Crystal; Space group; Case; experimental value; Theory; Remark; Ionization energy [eV]
3R-MoTe2; R3m; sheet, 3 layers; MoTe2 (P63/mmc): ionisation energy 4.9 eV ((0001) face, photoemission); r2SCAN meta-GGA; doubtful; 4.83